Calculated properties

We ran HSE on a Si dangling bond (backed by two Ge and one O) with added CH3 near the interface of HfO2/SiO2 on Si0.75Ge0.25(001) strained to Si (0.4 Å into the Si0.75Ge0.25 from interface 4, the lower (001) face of Si0.75Ge0.25 against SiO2) (remark: one site in one model) and found that its net spin moment, q = 0 is 0.00 μB.